Task: estimate the r2SCAN result for Au-197 Moessbauer spectrometry of AuInMg6 (#123).
Answer: electric quadrupole splitting at the gold nucleus 0.25 mm/s, principal component of the electric field gradient at the gold site 2.32 ×10²¹ V/m² and asymmetry parameter of the electric field gradient at Au 0.00

Q: What does r²SCAN with spin–orbit coupling give for Cl8Fe2Zn (#12)?
A: The Fe orbital magnetic moment (spin quantization axis along b) is 0.032 μ_B and the orbital moment per Fe atom for M ∥ [−0.18 0 1] is 0.031 μ_B.

Q: What does r2SCAN give for Ge2MgSm2 (#127)?
A: The E_f is -0.88 eV atom⁻¹.

Q: What does r²SCAN with HSE06 band edges give for the point defect Ca_Bi in BiCa2O6V (#36) (under the most favorable growth conditions for the defect)?
A: The formation energy ΔE_f with the Fermi level at the center of the bandgap is -0.19 eV.